Task: estimate the MACE-MPA-0 (machine-learned potential) result for CdSiN2 (space group R3m) (remark: without LO-TO splitting).
Answer: highest phonon wavenumber at q = 0 (without LO–TO splitting) 979 cm⁻¹

Q: What does HSE give for CsErSe4 (space group P4/nbm) (remark: not the ground state)?
A: The net magnetic moment μ is 0.50 μ_B/atom.

Task: estimate the PBEsol+D3(BJ) result for ordered Ga0.25Al0.75Sb (space group P-4m2).
Answer: calculated band gap Eg 0.83 eV

Task: estimate the GGA-PBEsol result for ordered PbZr0.5Ti0.5O3 (space group Pmm2) (remark: doubtful).
Answer: electron band mass 1.01 m_0

Q: What does GGA-PBE give for antifluorite Na2O (ε_[111] = +2.4%, uniaxial) (remark: without LO-TO splitting)?
A: The highest phonon wavenumber at q = 0 (without LO–TO splitting) is 273 cm⁻¹.

Task: estimate the LDA result for TiBi2S6 (space group Fdd2) (-1.5% biaxial strain in the (001) plane).
Answer: calculated min. direct gap 0.581 eV

Q: What does GGA-PBE give for BaSrHf2O6 (space group P4/mmm) (on the lattice of BaSrTi2O6)?
A: The mean NN distance is 2.156 Å and the average distance from the Hf site to its 6 nearest neighbors is 1.994 Å.

Q: What does GGA-PBE give for Al4As2NSb (space group Pm)?
A: The Al-site bond distance averaged over the first neighbor shell is 2.252 Å.